r2SCAN meta-GGA gives InGaZnO₄ (R3m) with [Nb_In] = 7.7×10²⁰ cm⁻³ (6.25% of all In sites) (Ga and Zn each in their own layers, supercell of neutral dopants, lattice constants from undoped r2SCAN, 3m dopant site, SOC not included) (remark: not checked against measurements; another form is close in energy, and other methods may prefer it; its carriers are neither clearly free nor bound) a mean energy of the lowest minority-spin Nb d level in the conduction band above the valence band edge of 3.58 eV, an E_min(Nb d, minority spin, CB) − E_VBM of 3.52 eV, a top of the lowest Nb d level for minority spin inside the conduction band, VBM-referenced of 3.65 eV, a filling of the lowest minority-spin Nb d level in the conduction band of 0.0 % and a localisation on the Nb atom of the lowest minority-spin Nb d band in the conduction band of 68 %.